First-principles data

ordered CdTe₀.₅S₀.₅ (R3m), 300 K by r²SCAN+rVV10 => κL along a in a single 100 nm grain 2.4 W/m·K, phonon thermal conductivity in the b direction inside one 100 nm grain 2.4 W/m·K, κL along c in a single 100 nm grain 1.7 W/m·K
Hf₂MgO₅ (Cmcm), electrons by r²SCAN+SOC => Seebeck coefficient α for a doping density of 1e+18/cm³ at 300 K -469 μV/K, Seebeck coefficient α for a doping density of 1e+19/cm³ at 300 K -284 μV/K, Seebeck coefficient α for a doping density of 1e+20/cm³ at 300 K -158 μV/K, Seebeck coefficient α for a doping density of 1e+21/cm³ at 300 K -59 μV/K
PbZrO3 (P4mm) by r2SCAN meta-GGA (remark: has imaginary modes) => electronic dielectric constant 5.55, n 2.35, linear birefringence 0.062, sub-bandgap reflectance 0.163, high-frequency polarizability α∞ 10.5 Å³ per formula unit, highest longitudinal-optic (LO) polar mode frequency 700 cm^-1 [experimental value: PbZrO3 (Pbam): electronic permittivity 4.8, refractive index 2.18 (at 589 nm, middle principal value)]
FeBe₂Y₂Si₂O₁₀ (P2₁/c), 300 K by r²SCAN+U => median mean free path of heat-carrying phonons 42 nm, thermal-conductivity-weighted median phonon group velocity 4.0 km s⁻¹, median τ of heat-carrying phonons 9.6 ps